* Ru$_2$Si$_2$Y in I4/mmm, #139, Sb replacing Si (Sb$_{\mathrm{Si}}$), 1 of 10 replaced: SevenNet-0 (machine-learned potential) energy of substitution 1.12 eV
* BiInBr6, neutral Bi vacancy in a sheet, under +2.4% of biaxial strain in its plane, 32-atom cell: hybrid DFT (HSE06) computed HOMO-LUMO gap 2.176 eV, net spin magnetic moment per cell 3 Bohr magnetons, highest spin magnetic moment among all atomic sites 0.382 Bohr magnetons
* Al$_2$BN$_3$ (100) surface in Cmc2$_1$, #36, 4.5 Å thick: DFT (LDA) electron affinity χ 3.08 eV
* Mo$_2$N$_3$Ta in R32, #155: DFT-PBE density of states within about 0.4 eV of the Fermi energy 0.506 states/eV per atom